First-principles data

an interstitial O2 molecule in amorphous Ga-Zn oxide (Ga:Zn = 1:2), mean over sites beside voids; DD-PBE0 (remark: a learned potential made the glass; not checked against measurements; it may sooner change its charge at most sites; a lower hop is often missed; one hop doesn't show how mobile it is; the sites that gave a value needn't be typical); minimum activation energy for a single O2 diffusion jump in the 0 charge state 1.54 eV
a-In-Ga-O (cation ratio In:Ga = 1:5), O atom (bonded to 1 In and 3 Ga; 2.85 Å from the defect) at interstitial H (charge -1; as H on metal; nearest metals Ga at 1.7 Å, In at 1.8 Å, Ga at 2.3 Å, In at 2.8 Å and Ga at 3.6 Å); HSE06 on r²SCAN geometries (remark: such values missed their lab check; a learned potential made the glass; usually not the lowest form at this charge; the sign means little, as η is near 1); ¹⁷O C_Q 3.66 MHz
bare alpha-Al2O3 (0001), Cl atom (bonded to Al, and to Al of the surface; one of 2 alike) of intact adsorbed AlMeCl2, adsorption density 0.73 nm⁻²; r²SCAN ΔSCF on r²SCAN+rVV10 geometries (remark: not checked against measurements); core-level Cl 2p3/2 binding-energy shift (relative to Cl bonded to Al in gaseous AlMeCl2) -0.96 eV; initial-state part of the Cl 2p3/2 shift (relative to Cl bonded to Al in gaseous AlMeCl2) 0.13 eV; final-state (screening) part of the Cl 2p3/2 shift (relative to Cl bonded to Al in gaseous AlMeCl2) -1.09 eV
interstitial H near the SiO2/Si(001) interface, z = 0.6 Å into a-SiO2 (z = 0 at interface 1), nearest bonded atoms 2 Si at q = +1 and 1 Si at q = -1; r2SCAN (remark: one site in one model; a metastable level in HSE06; its rebonding leaves an atom further out short of a bond; its depth differs with its charge; the same calculation in HSE06 missed its lab check); thermodynamic transition level ε(+1/0) relative to the Si valence band maximum 0.60 eV